{"compound": "CdMgZn2S4", "space_group": "No. 156", "method": "GGA-PBEsol", "unit-cell parameter a [angstrom]": 3.915, "unit-cell edge length c [angstrom]": 12.89}
{"compound": "InGa3Te4", "space_group": "No. 156", "system": "Te-site As (site 1 of 4), x_As = 6.25%", "method": "PBE+D3(BJ)", "unit-cell parameter a [angstrom]": 4.133, "unit-cell edge length c [angstrom]": 16.39, "avg. dopant–NN distance (3 neighbors) [angstrom]": 2.479, "volumetric strain based on volume per atom [%]": -2.620}
{"compound": "9R-ZnS", "method": "LDA", "unit-cell parameter a [angstrom]": 3.746, "unit-cell edge length c [angstrom]": 27.64, "theoretical density [g/cm³]": 4.334, "mean distance to the closest neighbouring atom [angstrom]": 2.296, "shortest interatomic contact [angstrom]": 2.295, "experiment": "a = 3.82, c = 28.08 Å (9R, hexagonal axes), density = 4.13 g/cm³ (matraite (3R), calculated from cell for pure ZnS, X-ray)"}
{"compound": "TiTaCo8Cu2", "space_group": "No. 160", "system": "Co-site Au (site 4 of 4), x_Au = 12.5%", "method": "GGA-PBEsol", "unit-cell parameter a [angstrom]": 4.615, "unit-cell edge length c [angstrom]": 23.77, "avg. dopant–NN distance (6 neighbors) [angstrom]": 2.491, "volumetric strain based on volume per atom [%]": 6.146}
{"compound": "Sr2HfTiO6", "space_group": "No. 87", "method": "GGA-PBEsol", "unit-cell parameter a [angstrom]": 5.600, "unit-cell edge length c [angstrom]": 8.042, "theoretical density [g/cm³]": 6.551, "mean distance to the closest neighbouring atom [angstrom]": 2.098, "mean nearest-neighbour (NN) distance of strontium for a coordination number of 12 [angstrom]": 2.822}
{"compound": "WMo3N4", "space_group": "No. 187", "method": "GGA-PBE", "unit-cell parameter a [angstrom]": 2.863, "unit-cell edge length c [angstrom]": 11.46}
{"compound": "Ge3N4", "space_group": "P31c", "method": "r²SCAN", "unit-cell parameter a [angstrom]": 8.223, "unit-cell edge length c [angstrom]": 5.946, "experiment": "a = 8.202, c = 5.941 Å (α)"}
{"compound": "SnSi2O6", "space_group": "No. 5", "method": "GGA-PBEsol", "unit-cell parameter a [angstrom]": 9.201, "cell parameter along the b axis [angstrom]": 4.869, "unit-cell edge length c [angstrom]": 5.686}
{"compound": "SnGeSi2O8", "space_group": "No. 6", "system": "Si-site Al (site 1 of 2), x_Al = 25%", "method": "r²SCAN", "unit-cell parameter a [angstrom]": 4.384, "cell parameter along the b axis [angstrom]": 2.887, "unit-cell edge length c [angstrom]": 8.901, "avg. dopant–NN distance (6 neighbors) [angstrom]": 1.903, "volumetric strain based on volume per atom [%]": 1.942}
{"compound": "BC8", "system": "sheet, middle pair", "method": "GGA-PBE", "unit-cell parameter a [angstrom]": 7.545, "thickness excluding van der Waals radii [angstrom]": 0.000, "d_min(B–B) [angstrom]": 2.508}
{"compound": "InAl2As3", "space_group": "No. 21", "system": "As-site P (next to 3 Al and 1 In), 1-in-12 replacement", "method": "GGA-PBEsol", "unit-cell parameter a [angstrom]": 5.797, "cell parameter along the b axis [angstrom]": 17.34, "unit-cell edge length c [angstrom]": 5.795, "avg. dopant–NN distance (4 neighbors) [angstrom]": 2.441, "volumetric strain based on volume per atom [%]": -0.922}
{"compound": "InAl2N3", "space_group": "No. 8", "system": "Al-site Co (site 4 of 4), 1-in-12 replacement", "method": "GGA-PBE", "unit-cell parameter a [angstrom]": 12.11, "cell parameter along the b axis [angstrom]": 3.261, "unit-cell edge length c [angstrom]": 7.722, "avg. dopant–NN distance (4 neighbors) [angstrom]": 1.987, "volumetric strain based on volume per atom [%]": 0.377}
{"compound": "Sn3Ge3N8", "space_group": "P-6", "system": "S substituting for N (next to 1 Ge and 2 Sn), 1 in 16", "method": "r²SCAN", "unit-cell parameter a [angstrom]": 8.431, "unit-cell edge length c [angstrom]": 3.302, "avg. dopant–NN distance (3 neighbors) [angstrom]": 2.446, "volumetric strain based on volume per atom [%]": 3.227}
{"compound": "Sb2Se2Te", "space_group": "No. 160", "system": "Te-site P, (0001)-oriented, in-plane biaxial strain of +3%, 1 of 7 sites doped", "method": "PBE+D3(BJ)", "unit-cell parameter a [angstrom]": 4.230, "unit-cell edge length c [angstrom]": 27.42, "avg. dopant–NN distance (3 neighbors) [angstrom]": 2.650, "volumetric strain based on volume per atom [%]": -1.643}
{"compound": "BiSbTe3", "system": "2D sheet", "method": "GGA-PBEsol", "unit-cell parameter a [angstrom]": 4.278, "cell parameter along the b axis [angstrom]": 7.431, "thickness excluding van der Waals radii [angstrom]": 7.432}
{"compound": "SnGe2SeTe2", "space_group": "No. 156", "method": "GGA-PBE", "unit-cell parameter a [angstrom]": 4.231, "unit-cell edge length c [angstrom]": 10.91, "theoretical density [g/cm³]": 5.873, "mean distance to the closest neighbouring atom [angstrom]": 2.856, "shortest interatomic contact [angstrom]": 2.853}
{"compound": "Ga5N2P2As", "space_group": "No. 160", "method": "r²SCAN", "unit-cell parameter a [angstrom]": 3.625, "unit-cell edge length c [angstrom]": 44.84}
{"compound": "Ga4Al3As7", "space_group": "No. 160", "method": "r²SCAN", "unit-cell parameter a [angstrom]": 4.012, "unit-cell edge length c [angstrom]": 68.75}
{"compound": "BeSe", "space_group": "No. 186", "system": "-3% biaxial strain in the (0001) plane", "method": "GGA-PBEsol", "unit-cell parameter a [angstrom]": 3.511, "unit-cell edge length c [angstrom]": 6.036}
{"compound": "Co2NiSi6", "space_group": "P-3m1", "method": "GGA-PBEsol", "unit-cell parameter a [angstrom]": 3.773, "unit-cell edge length c [angstrom]": 9.191, "theoretical density [g/cm³]": 5.056, "mean distance to the closest neighbouring atom [angstrom]": 2.283, "shortest interatomic contact [angstrom]": 2.263}
{"compound": "TaSe2", "system": "sheet", "method": "GGA-PBE", "unit-cell parameter a [angstrom]": 3.502, "thickness excluding van der Waals radii [angstrom]": 3.302}
{"compound": "rhombohedral LaAlO3", "space_group": "No. 167", "method": "r²SCAN", "unit-cell parameter a [angstrom]": 5.364, "unit-cell edge length c [angstrom]": 13.10, "experiment": "a = 3.792 Å (pseudocubic perovskite, single crystal, pseudocubic cell)"}
{"compound": "MoSi2", "space_group": "No. 69", "system": "Mo-site vanadium, (110)-oriented, in-plane biaxial strain of +0.75%, 1 of 9 sites doped", "method": "GGA-PBE", "unit-cell parameter a [angstrom]": 4.522, "cell parameter along the b axis [angstrom]": 4.582, "unit-cell edge length c [angstrom]": 7.928, "avg. dopant–NN distance (10 neighbors) [angstrom]": 2.607, "volumetric strain based on volume per atom [%]": -0.308}
{"compound": "Cr2Se2Te", "space_group": "R3m", "method": "rev-vdW-DF2", "unit-cell parameter a [angstrom]": 3.680, "unit-cell edge length c [angstrom]": 27.22, "theoretical density [g/cm³]": 6.078, "mean distance to the closest neighbouring atom [angstrom]": 2.585, "average interlayer spacing [angstrom]": 9.073}